First-principles data

hexagonal close-packed Ti (under uniaxial strain of -1.6% in the [1-100] direction) was studied in MEAM (force field), where its energy relative to the unstrained cell equals 1.753 meV/atom and its uniaxial stress, positive in tension equals -1.998 GPa.

Within r2SCAN meta-GGA, hexagonal SrKCO3F in P-6m2, no. 187 ((0001)-plane biaxial strain: -2%) is found to have an energy relative to the unstrained cell of 6.303 meV/atom and a mean in-plane stress, positive in tension of -2.904 GPa.

Within GGA-PBEsol, rhombohedral ordered W0.5Mo0.5O3 in R3m, no. 160 (under uniaxial strain of +1% in the [0001] direction) is found to have an energy relative to the unstrained cell of 0.634 meV/atom and a uniaxial stress, positive in tension of 1.448 GPa.

monoclinic Zn2SrF6 in C2/m, no. 12 (biaxially strained by +2.4% in the (001) plane, cell otherwise fixed) was studied in GGA-PBEsol, where its energy relative to the unstrained cell equals 7.205 meV/atom and its mean in-plane stress, positive in tension equals 3.137 GPa.

Within optB88-vdW, Cs2Cd2SSe2 in C2/m (+2% biaxial strain in the (100) plane) is found to have an energy relative to the unstrained cell of 3.038 meV/atom and a mean in-plane stress, positive in tension of 0.736 GPa.

Within r2SCAN meta-GGA, orthorhombic B4PAs2Sb in Pmm2, no. 25 (biaxially strained by +1% in the (100) plane, cell otherwise fixed) is found to have an energy relative to the unstrained cell of 3.087 meV/atom and a mean in-plane stress, positive in tension of 3.513 GPa.

Within PET-OMAD-S+D3(BJ) (machine-learned potential), trigonal AlAgS2 in P3m1, no. 156 ((11-20)-plane biaxial strain: -1.6%) is found to have an energy relative to the unstrained cell of 5.325 meV/atom and a mean in-plane stress, positive in tension of -3.054 GPa.

Within GGA-PBEsol, monoclinic WZnO4 (under uniaxial strain of -1.2% in the [001] direction) is found to have an energy relative to the unstrained cell of 1.005 meV/atom and a uniaxial stress, positive in tension of -2.443 GPa.

Within r2SCAN meta-GGA, orthorhombic ZnAg2SiS4 in Pmn2_1, no. 31 ((001)-plane biaxial strain: +2%) is found to have an energy relative to the unstrained cell of 5.558 meV/atom and a mean in-plane stress, positive in tension of 2.107 GPa.

Within r2SCAN meta-GGA, tetragonal ZrS in P4/nmm, no. 129 (biaxially strained by +2% in the (001) plane, cell otherwise fixed) is found to have an energy relative to the unstrained cell of 15.61 meV/atom and a mean in-plane stress, positive in tension of 6.548 GPa.

triclinic Mg4Si3GeN8 in P1, no. 1 (under uniaxial strain of +2.4% in the [010] direction) was studied in GGA-PBEsol, where its energy relative to the unstrained cell equals 4.460 meV/atom and its uniaxial stress, positive in tension equals 5.523 GPa.

Within r2SCAN meta-GGA, orthorhombic BaSi2 in Pnma (+0.8% biaxial strain in the (010) plane) is found to have an energy relative to the unstrained cell of 0.721 meV/atom and a mean in-plane stress, positive in tension of 0.479 GPa.

tetragonal ordered Mg0.5Zn0.5Te in I-42d, no. 122 ((110)-plane biaxial strain: +1%) was studied in GGA-PBEsol, where its energy relative to the unstrained cell equals 1.326 meV/atom and its mean in-plane stress, positive in tension equals 0.695 GPa.

Within HSE06 hybrid DFT, tetragonal Cd2OTe in I-42d, no. 122 (biaxially strained by +3% in the (001) plane, cell otherwise fixed) is found to have an energy relative to the unstrained cell of 16.98 meV/atom and a mean in-plane stress, positive in tension of 3.574 GPa.

Mg4ZnS2Se3 in Imm2 (-0.75% biaxial strain in the (001) plane) was studied in PET-MAD-S 1.6 (machine-learned potential), where its energy relative to the unstrained cell equals 0.453 meV/atom and its mean in-plane stress, positive in tension equals -0.416 GPa.

Within r2SCAN+D3(BJ), kesterite-type SnZnCu2Se4 (under uniaxial strain of -3% in the [001] direction) is found to have an energy relative to the unstrained cell of 2.822 meV/atom and a uniaxial stress, positive in tension of -1.278 GPa.

2H-SiC in P6_3mc, no. 186 (under uniaxial strain of -3% in the [0001] direction) was studied in r2SCAN meta-GGA, where its energy relative to the unstrained cell equals 17.21 meV/atom and its uniaxial stress, positive in tension equals -17.89 GPa.

Ge3Si5 in R3m (+1.6% uniaxial strain along [0001]) was studied in DFT-LDA, where its energy relative to the unstrained cell equals 2.833 meV/atom and its uniaxial stress, positive in tension equals 2.779 GPa.

Within GGA-PBEsol, rhombohedral Sn2ScLiO6 in R3, no. 146 (under uniaxial strain of +2.4% in the [0001] direction) is found to have an energy relative to the unstrained cell of 3.648 meV/atom and a uniaxial stress, positive in tension of 4.283 GPa.

Within DFT-LDA, ε-Bi2O3 ((100)-plane biaxial strain: +3%) is found to have an energy relative to the unstrained cell of 8.381 meV/atom and a mean in-plane stress, positive in tension of 2.553 GPa.

rhombohedral Zn2Mg3S3Se2 in R3m, no. 160 (uniaxially strained by -2.25% along [1-100], zero transverse strain) was studied in SevenNet-0 (machine-learned potential), where its energy relative to the unstrained cell equals 3.350 meV/atom and its uniaxial stress, positive in tension equals -2.061 GPa.

Within PET-OMat-S+D3(BJ) (machine-learned potential), trigonal ordered Mg0.5Zn0.5S in P3m1, no. 156 ((0001)-plane biaxial strain: -1.2%) is found to have an energy relative to the unstrained cell of 2.337 meV/atom and a mean in-plane stress, positive in tension of -1.516 GPa.

β-InSe in P6_3/mmc, no. 194 (under uniaxial strain of +0.5% in the [11-20] direction) was studied in r2SCAN+D4, where its energy relative to the unstrained cell equals 0.136 meV/atom and its uniaxial stress, positive in tension equals 0.292 GPa.

rhombohedral AuScO2 in R-3m, no. 166 ((0001)-plane biaxial strain: +1%) was studied in MACE-MPA-0+D3(BJ) (machine-learned potential), where its energy relative to the unstrained cell equals 1.509 meV/atom and its mean in-plane stress, positive in tension equals 1.728 GPa.

Within PET-OMAD-S (machine-learned potential), cubic IrNaCs2Cl6 in Fm-3m, no. 225 (under uniaxial strain of +0.8% in the [110] direction) is found to have an energy relative to the unstrained cell of 0.171 meV/atom and a uniaxial stress, positive in tension of 0.249 GPa.

Within DFT-LDA, open-framework Si (Si24) (under uniaxial strain of +1.6% in the [010] direction) is found to have an energy relative to the unstrained cell of 3.030 meV/atom and a uniaxial stress, positive in tension of 2.862 GPa.

α-PbO in P4/nmm (-1.5% biaxial strain in the (110) plane) was studied in DFT-LDA, where its energy relative to the unstrained cell equals 2.620 meV/atom and its mean in-plane stress, positive in tension equals -1.498 GPa.

trigonal WAl2O6 in P-31m, no. 162 (biaxially strained by -3.6% in the (0001) plane, cell otherwise fixed) was studied in r2SCAN+D3(BJ)-ATM, where its energy relative to the unstrained cell equals 52.31 meV/atom and its mean in-plane stress, positive in tension equals -27.20 GPa.

Within r2SCANh, trigonal Al3In3NP5 in P3m1, no. 156 (under uniaxial strain of +1% in the [1-100] direction) is found to have an energy relative to the unstrained cell of 0.865 meV/atom and a uniaxial stress, positive in tension of 1.264 GPa.

Within GGA-PBEsol, Rb2AgRhH6 in P-3m1 (-1.5% biaxial strain in the (0001) plane) is found to have an energy relative to the unstrained cell of 1.054 meV/atom and a mean in-plane stress, positive in tension of -0.729 GPa.

Within MACE-MPA-0 (machine-learned potential), tetragonal Mg4CsPAs2 in P4/mmm, no. 123 (biaxially strained by +2% in the (100) plane, cell otherwise fixed) is found to have an energy relative to the unstrained cell of 3.424 meV/atom and a mean in-plane stress, positive in tension of 1.007 GPa.

trigonal Al4Ga2N5P in P3m1, no. 156 ((11-20)-plane biaxial strain: +1.5%) was studied in PET-OMat-S (machine-learned potential), where its energy relative to the unstrained cell equals 5.386 meV/atom and its mean in-plane stress, positive in tension equals 4.611 GPa.